Computed values

[Boltzmann equation in the hybrid HSE06, with S's mass set to 127.6] chalcopyrite CuGaS2 in I-42d, temperature: 300, mass of: S, mass: 127.6: proportion of lattice thermal conductivity due to interband phonon tunnelling at 300 K (Boltzmann transport, HSE06, modified mass for one element) = 1.39 %, Γ_4ph/Γ_total of heat-carrying modes (300 K, BTE, HSE06, modified mass for one element) = 15.7 %, Λ_50% of κ_L accumulation (300 K, BTE, HSE06, one element's mass changed) = 123.9 nm, κ_lat(300 K) along the a axis from the BTE with HSE06 force constants and mass substitution on one element = 9.24 W/m-K, lattice thermal conductivity along the b axis at 300 K from the Boltzmann transport equation in HSE06 with the atomic mass of one element changed = 9.24 W/m-K, c-axis lattice thermal conductivity κ_l at T = 300 K from Boltzmann transport with the HSE06 hybrid functional and a modified mass for one element = 10.43 W/m-K
[Boltzmann equation in the hybrid HSE06, with V's mass set to 181] Ca3VN3 in Cmcm, temperature: 300, mass of: V, mass: 181.0: proportion of lattice thermal conductivity due to interband phonon tunnelling at 300 K (Boltzmann transport, HSE06, modified mass for one element) = 4.64 %, Γ_4ph/Γ_total of heat-carrying modes (300 K, BTE, HSE06, modified mass for one element) = 7.9 %, Λ_50% of κ_L accumulation (300 K, BTE, HSE06, one element's mass changed) = 47.7 nm, κ_lat(300 K) along the a axis from the BTE with HSE06 force constants and mass substitution on one element = 5.71 W/m-K, lattice thermal conductivity along the b axis at 300 K from the Boltzmann transport equation in HSE06 with the atomic mass of one element changed = 6.19 W/m-K, c-axis lattice thermal conductivity κ_l at T = 300 K from Boltzmann transport with the HSE06 hybrid functional and a modified mass for one element = 7.45 W/m-K